At the PBE level, PbTi2SnO6 (space group P4/mmm) (pressurized to 4.5 GPa) (remark: doubtful) shows an electron effective mass m* of 0.67 m_e.
At the PBEsol level, In2GaBAs4 (space group I-4) shows a volumetric mass density of 5.661 g/cc, an avg. NN distance rNN of 2.281 Å, a cell parameter a of 5.689 Å, a unit-cell parameter c of 11.05 Å and an average nearest-neighbor distance at the 4-coordinate B site of 2.104 Å.
At the RPBE level, MgZn2O3 (space group P3m1) (remark: doubtful: it includes the strain energy of another functional's geometry) shows a formation energy per atom of -1.68 eV per atom.
According to PBE, TiVO4 (space group I-4m2) (on the lattice of TiNbO4) has an avg. NN distance rNN of 1.990 Å and an average nearest-neighbor distance at the 6-coordinate V site of 1.995 Å.